Simulation summary

r2SCAN meta-GGA predicts that a Zr self-interstitial in baddeleyite (ZrO2) (net spin moment: 1 μB for charge +3, 0 μB for charge +2) (remark: such barriers missed their lab check, and real ones can be far lower) has a classical capture barrier from the configuration-coordinate curves (electron capture at charge +3) of 0.23 eV and a Marcus capture barrier (electron capture at charge +3) of 0.13 eV. HSE06 hybrid DFT gives the complex formed by an Al atom occupying a Si lattice site and antisite Si on the N sublattice in beta-Si3N4 (No. 176) (N sublattice position coordinated by 3 Si atoms, mean separation 1.74 Å, total spin magnetization 1 μB (charge state -1), 0 μB (charge state -2)) (remark: one charge is never the lowest (negative U); the pair isn't bound at some charges; such barriers missed their lab check, and real ones can be far lower) a classical capture barrier from the configuration-coordinate curves (electron capture at charge -1) of 0.62 eV, a Marcus capture barrier (electron capture at charge -1) of 0.43 eV, a classical capture barrier from the configuration-coordinate curves (hole capture at charge -2) of 2.30 eV and a Marcus capture barrier (hole capture at charge -2) of 1.49 eV. HISS predicts that a Hg atom occupying an In lattice site in bixbyite In2O3 (In sublattice position coordinated by 6 O atoms, mean separation 2.19 Å, total spin magnetization 1 μB (charge state 0), 0 μB (charge state -1)) (remark: the host also self-traps holes; from an extrapolated curve; such barriers missed their lab check, and real ones can be far lower) has a classical capture barrier from the configuration-coordinate curves (hole capture at charge -1) of 0.35 eV. HISS predicts that the complex formed by a S atom occupying an O lattice site and a Ga vacancy in monoclinic Ga2O3 (4 O around the Ga site (mean 1.84 Å) and 3 Ga around the O site (mean 1.91 Å), M = 1 μ_B for charge -2, 0 μ_B for charge -3) (remark: one charge is never the lowest (negative U); the host also self-traps holes; from an extrapolated curve; such barriers missed their lab check, and real ones can be far lower) has a classical capture barrier from the configuration-coordinate curves (hole capture at charge -3) of 1.89 eV. r2SCAN meta-GGA predicts that Bi on Y's site in cubic Y2O3 (Ia-3) (on the Y site with 6 O neighbours at a mean 2.28 Å, net spin 1 μB at charge -1 and 0 μB at charge -2, in a metastable form at charge -1) (remark: one charge is never the lowest (negative U); such barriers missed their lab check, and real ones can be far lower) has a classical capture barrier from the configuration-coordinate curves (electron capture at charge -1) of 0.01 eV and a Marcus capture barrier (electron capture at charge -1) of 0.01 eV. r2SCAN meta-GGA gives the complex formed by a Cl atom occupying a C lattice site and a F interstitial in 4H-SiC (hexagonal C site, spin moment 0 μB in charge state 0 and 1 μB in charge state -1, metastable in charge state 0) (remark: a lower electronic state was found; the carrier changes its orbital on the way; such barriers missed their lab check, and real ones can be far lower) a classical capture barrier from the configuration-coordinate curves (electron capture at charge 0) of 0.06 eV, a Marcus capture barrier (electron capture at charge 0) of 0.05 eV and a Marcus capture barrier (hole capture at charge -1) of 2.24 eV. DD-r2SCAN predicts that a Cu atom occupying a B lattice site in cubic BN (net spin moment: 3 μB for charge +1, 2 μB for charge 0) (remark: such barriers missed their lab check, and real ones can be far lower) has a classical capture barrier from the configuration-coordinate curves (hole capture at charge 0) of 0.30 eV and a Marcus capture barrier (hole capture at charge 0) of 0.25 eV. HSE06 hybrid DFT predicts that a W interstitial in α-Al2O3 (No. 167) (net spin moment: 0 μB for charge 0, 1 μB for charge -1) (remark: a lower electronic state was found; one charge is never the lowest (negative U); one vibration describes it poorly; from an extrapolated curve; such barriers missed their lab check, and real ones can be far lower) has a classical capture barrier from the configuration-coordinate curves (electron capture at charge 0) of 0.84 eV, a Marcus capture barrier (electron capture at charge 0) of 0.40 eV and a Marcus capture barrier (hole capture at charge -1) of 1.75 eV. HSE06 hybrid DFT predicts that the complex formed by a Sn atom occupying a Hf lattice site and a H interstitial in monoclinic HfO2 (net spin moment: 1 μB for charge -2, 0 μB for charge -3) (remark: one charge is never the lowest (negative U); the pair isn't bound at some charges; such barriers missed their lab check, and real ones can be far lower) has a classical capture barrier from the configuration-coordinate curves (electron capture at charge -2) of 0.01 eV and a Marcus capture barrier (electron capture at charge -2) of 0.00 eV. HSE06 hybrid DFT predicts that Al on Ga's site next to interstitial F in InGaZnO4 (P2/m) (with its cations ordered, net spin 3 μB at charge +2 and 2 μB at charge +1) (remark: the same atoms are lower as another defect; the carrier changes its orbital on the way; such barriers missed their lab check, and real ones can be far lower) has a classical capture barrier from the configuration-coordinate curves (hole capture at charge +1) of 0.25 eV. HISS gives the complex formed by a S atom occupying a N lattice site and a N vacancy in wurtzite GaN (No. 186) (net spin moment: 1 μB for charge +1, 0 μB for charge 0) (remark: such barriers missed their lab check, and real ones can be far lower) a classical capture barrier from the configuration-coordinate curves (electron capture at charge +1) of 0.03 eV, a Marcus capture barrier (electron capture at charge +1) of 0.03 eV, a classical capture barrier from the configuration-coordinate curves (hole capture at charge 0) of 2.16 eV and a Marcus capture barrier (hole capture at charge 0) of 1.44 eV. HISS predicts that the complex formed by a Si atom occupying a Hf lattice site and an O vacancy in ordered Hf0.5Zr0.5O2 (No. 7) (2Hf+1Zr-coordinated O site (mean 2.11 Å), net spin polarization 0 μB in the 0 charge state and 1 μB in the -1 charge state, 0 state taken in its metastable configuration) (remark: one vibration describes it poorly; such barriers missed their lab check, and real ones can be far lower) has a classical capture barrier from the configuration-coordinate curves (electron capture at charge 0) of 0.00 eV and a Marcus capture barrier (electron capture at charge 0) of 0.00 eV. HISS predicts that As on Ga's site next to interstitial H in zinc-blende GaAs (F-43m) (net spin 0 μB at charge +1 and 1 μB at charge 0, in a metastable form at charge +1) (remark: one charge is never the lowest (negative U); from an extrapolated curve; such barriers missed their lab check, and real ones can be far lower) has a classical capture barrier from the configuration-coordinate curves (electron capture at charge +1) of 0.88 eV. r2SCAN meta-GGA predicts that the complex formed by a substitutional Al atom and a C interstitial in Si-I (M_tot = 1 μ_B at q = 0, M_tot = 0 μ_B at q = -1, metastable state at q = 0) (remark: such barriers missed their lab check, and real ones can be far lower) has a classical capture barrier from the configuration-coordinate curves (electron capture at charge 0) of 0.21 eV, a Marcus capture barrier (electron capture at charge 0) of 0.19 eV and a Marcus capture barrier (hole capture at charge -1) of 0.38 eV. DD-r2SCAN predicts that a Sn atom occupying a La lattice site in A-type La2O3 (net spin moment: 1 μB for charge 0, 0 μB for charge -1) (remark: one charge is never the lowest (negative U); such barriers missed their lab check, and real ones can be far lower) has a classical capture barrier from the configuration-coordinate curves (electron capture at charge 0) of 0.51 eV and a Marcus capture barrier (electron capture at charge 0) of 0.41 eV. r2SCAN meta-GGA gives a H interstitial in bixbyite Sc2O3 (net spin moment: 0 μB for charge +1, 1 μB for charge 0) (remark: one charge is never the lowest (negative U); one vibration describes it poorly; such barriers missed their lab check, and real ones can be far lower) a classical capture barrier from the configuration-coordinate curves (hole capture at charge 0) of 0.00 eV. r2SCAN meta-GGA gives C on Si's site next to F on O's site in α-quartz SiO2 (P3221) (net spin 0 μB at charge +1 and 1 μB at charge 0, in a metastable form at charge 0) (remark: the carrier changes its orbital on the way; from an extrapolated curve; such barriers missed their lab check, and real ones can be far lower) a classical capture barrier from the configuration-coordinate curves (electron capture at charge +1) of 0.01 eV. HSE06 hybrid DFT predicts that a Ge atom occupying a Hf lattice site in hafnon (HfSiO4) (net spin moment: 1 μB for charge +1, 0 μB for charge 0) (remark: from an extrapolated curve; such barriers missed their lab check, and real ones can be far lower) has a classical capture barrier from the configuration-coordinate curves (hole capture at charge 0) of 0.05 eV and a Marcus capture barrier (hole capture at charge 0) of 0.08 eV. r2SCAN meta-GGA predicts that a Ga atom occupying a Mg lattice site in periclase (MgO) (net spin moment: 1 μB for charge 0, 0 μB for charge -1) (remark: one charge is never the lowest (negative U); such barriers missed their lab check, and real ones can be far lower) has a classical capture barrier from the configuration-coordinate curves (electron capture at charge 0) of 0.02 eV, a Marcus capture barrier (electron capture at charge 0) of 0.02 eV, a classical capture barrier from the configuration-coordinate curves (hole capture at charge -1) of 2.37 eV and a Marcus capture barrier (hole capture at charge -1) of 2.16 eV. r2SCAN meta-GGA gives a Tc atom occupying a Zn lattice site in zincite (ZnO) (net spin moment: 2 μB for charge +3, 1 μB for charge +2) (remark: the spin is unsure; such barriers missed their lab check, and real ones can be far lower) a classical capture barrier from the configuration-coordinate curves (hole capture at charge +2) of 0.00 eV. r2SCAN meta-GGA predicts that Os on Al's site in wurtzite AlN (P63mc) (net spin 3 μB at charge -2 and 2 μB at charge -3) (remark: such barriers missed their lab check, and real ones can be far lower) has a classical capture barrier from the configuration-coordinate curves (electron capture at charge -2) of 0.10 eV and a Marcus capture barrier (electron capture at charge -2) of 0.10 eV. HSE06 hybrid DFT predicts that a Mn atom occupying a B lattice site in cubic BAs (net spin moment: 4 μB for charge 0, 5 μB for charge -1) (remark: from an extrapolated curve; such barriers missed their lab check, and real ones can be far lower) has a classical capture barrier from the configuration-coordinate curves (hole capture at charge -1) of 0.51 eV. HISS gives Mo on Ti's site in tetragonal SrTiO3 (I4/mcm) (net spin 1 μB at charge +1 and 2 μB at charge 0) (remark: depends on the cell's size; may include a distortion of the host itself; from an extrapolated curve; such barriers missed their lab check, and real ones can be far lower) a classical capture barrier from the configuration-coordinate curves (hole capture at charge 0) of 1.03 eV. DD-r2SCAN gives a Cu atom occupying a Ga lattice site in zinc-blende GaP (No. 216) (net spin moment: 1 μB for charge -1, 0 μB for charge -2) (remark: from an extrapolated curve; such barriers missed their lab check, and real ones can be far lower) a classical capture barrier from the configuration-coordinate curves (hole capture at charge -2) of 1.25 eV.